First-principles data

Calculations on Mn2ZnO6 (10-10) (P-31m, no. 162) (12.4 Å slab) with HSE06 (remark: doubtful: it includes the strain energy of another functional's geometry) yield an E_surf of -0.1 J/m^2. Calculations on TaWSi (010) (Ima2, no. 46) (9.0 Å slab) with vdW-DF-cx yield a near-Fermi-level density of states (DOS, window half-width ≈ 0.2 eV) of 0.863 states/eV per atom. Calculations on the (110) surface of MnCoPtGa (F-43m) (8.4 Å film) with MS1 yield an electron work function of 4.7 eV. Calculations on Sr2ZnNBi (010) (P21/m, no. 11) (8.4 Å slab) with r²SCAN+D3(BJ)-ATM yield a CBM depth below vacuum of 2.7 eV. Calculations on Ni2Sn2Sb (P21/m, no. 11) with r²SCAN-L yield a near-Fermi-level density of states (DOS, window half-width ≈ 0.2 eV) of 0.425 states/eV per atom. With r²SCAN+SOC, we obtain for MgHf2In3 (Cmmm) a near-Fermi-level density of states (DOS, window half-width ≈ 0.2 eV) of 0.349 states/eV per atom. Calculations on the neutral Ga vacancy (site 1 of 3) in Ba2Ga3Si (P-6m2, no. 187) (pure-element reservoirs, 24-atom supercell) with PET-OMat-S (machine-learned potential) yield a ΔEf of 1.4 eV. Calculations on BaPtPdAl2 (Cmme, no. 67) with r2SCAN yield a near-Fermi-level density of states (DOS, window half-width ≈ 0.4 eV) of 0.550 states/eV per atom.